IrBe in #187 by r2SCAN → atomic volume 11.4 A^3/atom
TiSiSe in #129 by r2SCAN → atomic volume 17.5 A^3/atom
Be13Se15 in #8 by r²SCAN+rVV10 → atomic volume 18.0 A^3/atom
MoTe3O12 in #4 by r²SCAN+rVV10 → atomic volume 12.3 A^3/atom